MgO, N_O–Ga_Mg, charge -1, spin 1/2, about C4v symmetry, nucleus: Mg with 6 O at 2.02 to 2.11 Å, 4.24 Å from the atom with the most spin, mean of 4 alike / HSE06 hybrid DFT (remark: this charge is never the stable one; the isotropic part lacks core polarization) / ²⁵Mg Fermi contact term a_iso -6.51 MHz / axial component b of the ²⁵Mg hyperfine tensor (A∥ = A_iso + 2b) -0.27 MHz